Computed values

compound	symmetry	case	functional	result
tetragonal PdLa₂O₂	I4/mmm	gadolinium dopant on a lanthanum site, site fraction 1/10	HSE	calculated gap between the highest occupied and lowest unoccupied levels 0.000 eV
orthorhombic Pt₆Co₅W	Cmmm	-	r²SCAN	electronic DOS in a window of about ±0.4 eV centered on the Fermi energy 0.695 states/eV per atom; spin polarisation of the electronic states near the Fermi level -39.47 %; maximum atom-resolved spin moment 2.201 μ_B
Pb7F12Cl2	P-6	neutral F vacancy (7-fold site), 42-atom cell	HSE	calculated width of the largest electronic gap close to E_F 3.108 eV; calculated gap between the highest occupied and lowest unoccupied levels 1.305 eV; total magnetic moment per cell 1 μ_B; maximum atom-resolved spin moment 0.127 μ_B
trigonal Pt₄TiSe₈Te₂	P3m1	-	TASK	electronic DOS in a window of about ±0.4 eV centered on the Fermi energy 0.250 states/eV per atom; spin polarisation of the electronic states near the Fermi level 19.66 %; maximum atom-resolved spin moment 0.151 μ_B